Computed values

With DFT-r2SCAN, we obtain for Al₃Zn₅Cu₂Ni₈Ta₂ [P4/mmm, #123] (remark: the magnetic order is undecided) a largest atomic moment of 0.10 μB, a magnetisation of 0.02 T, a size of the spin polarisation at Fermi level of 0.00 % and a lead of parallel spins over the best other order of 1 meV per magnetic atom.
With DFT-r2SCAN, we obtain for half-Heusler PtHfGe [F4̄3m, #216] a formation energy of -1.09 eV/atom.
Calculations on LaYAl2O6 [Imm2] with DFT-r2SCAN yield a net magnetic moment of 0.00 μB/atom.
Calculations on a (001) slab of magnesium dimolybdate [P2₁/c, #14] with r²SCAN+rVV10 yield an ionization energy of 7.71 eV.